First-principles data

Crystal; Symmetry; Case; Functional; Remark; Result; lab value
alpha-germanium(II) telluride; R3m; neutral tellurium-on-germanium antisite, 32-atom cell; HSE; -; "net spin magnetisation per cell 2 μB; maximum spin magnetic moment on a single atom 0.517 μB"; -
MgLu; -; (11-20) film, about 10 Å thick, with Sc for the outermost Lu; GGA-PBEsol; -; work function Φ 3.36 eV; -
TiRhCu2Al8; P422; -; DFT-LDA; -; DOS near EF (about ±0.4 eV) 0.485 states/eV per atom; -
orthorhombic Ta2TiGe2Si4(001) slab; C222; 13.4 Å film; GGA-PBE; -; "average nearest-neighbor distance ⟨dNN⟩ 2.594 angstrom; extent of the slab's atomic coordinates along the surface normal 11.37 angstrom; minimum nearest-neighbour distance 2.575 angstrom"; -
hexagonal RhAl3; P-6m2; -; GGA-PBEsol; -; mean atomic volume 15.1 A^3/atom; -
Ba2ZrTiO6; P4mm; neutral O vacancy (next to 2 Zr), 30-atom cell; WC; doubtful; "net spin magnetisation per cell 0.366 μB; maximum spin magnetic moment on a single atom 0.097 μB"; -
trigonal Cu2AlGaO4; P-3m1; -; GGA-PBE; -; "cell length a 2.948 angstrom; c 11.48 angstrom; ρ_calc 5.529 g cm⁻³; average nearest-neighbor distance ⟨dNN⟩ 1.898 angstrom; minimum nearest-neighbour distance 1.871 angstrom"; -
hexagonal dilithium peroxide(11-20) slab; P63/mmc; 4.7 Å film; PW91; doubtful: it includes the strain energy of another functional's geometry; γ_surf 1.03 J/m^2; -
rhombohedral MgZnO2(11-20) slab; R-3m; 5.9 Å film; GGA-PBE; -; ionization potential (IP) 4.57 eV; -
hexagonal Mn3Ir; P63/mmc; -; GGA-PBEsol; -; "cell length a 5.114 angstrom; c 4.006 angstrom; ρ_calc 13.07 g cm⁻³; average nearest-neighbor distance ⟨dNN⟩ 2.444 angstrom; minimum nearest-neighbour distance 2.412 angstrom"; Mn3Ir (L12 (AuCu3 type), Pm-3m): density 11070 kg/m³, or 11.07 g/cm³
monoclinic H4MnO2Br2; C2/m; -; DFT-LDA; not the ground state; maximum spin magnetic moment on a single atom 4.787 μB; -
rhombohedral ZnSiN2 (zinc silicon nitride); R-3m; (11-20) facet, 5.7 Å film; PBE+D3(BJ); -; ionization potential (IP) 5.42 eV; -
monoclinic AlInGa4N6; Cm; -; LAK; -; calculated E_gap 2.30 eV; -
monoclinic TaW(100) slab; P2/m; 3.8 Å film; GGA-PBE; -; DOS near EF (about ±0.2 eV) 1.071 states/eV per atom; -
trigonal Y2CeH9; P-3m1; -; GGA-PBEsol; doubtful; "DOS near EF (about ±0.4 eV) 0.406 states/eV per atom; near-EF spin polarization 70.54 %"; -
trigonal InGaSeTe; P3m1; nanosheet, 1 layer; HSE06@PBE; doubtful; electron affinity (EA) 3.88 eV; -
rhombohedral CoCu; R-3m; -; GGA-PBE; -; net magnetic moment μ 0.80 Bohr magnetons per atom; -
CdI2 (cadmium diiodide); -; aluminum replacing cadmium in a sheet, under +2.25% of biaxial strain in its plane, 14.3% Al; GGA-PBE; -; electron affinity (EA) 4.13 eV; -
tetragonal WMo4(110) slab; I4/m; 4.9 Å film; r²SCAN; -; work function Φ 3.87 eV; -
orthorhombic CuSn4(110) slab; Ccce; 11.1 Å film; GGA-PBEsol; -; work function Φ 4.21 eV; -
monoclinic In2Al5; C2/m; -; PET-OMat-S (machine-learned potential); -; formation energy per atom 0.09 eV/atom; -
HfTa2NbC4; P-1; -; GGA-PBEsol; -; DOS near EF (about ±0.4 eV) 0.304 states/eV per atom; -
rock-salt yttrium monoantimonide(001) slab; -; 12.2 Å film; r2SCAN+rVV10; -; DOS near EF (about ±0.2 eV) 0.087 states/eV per atom; -
monoclinic GeSiO4(010) slab; Cc; 13.3 Å film; GGA-PBE; -; "average nearest-neighbor distance ⟨dNN⟩ 1.657 angstrom; extent of the slab's atomic coordinates along the surface normal 10.47 angstrom; minimum nearest-neighbour distance 1.577 angstrom"; -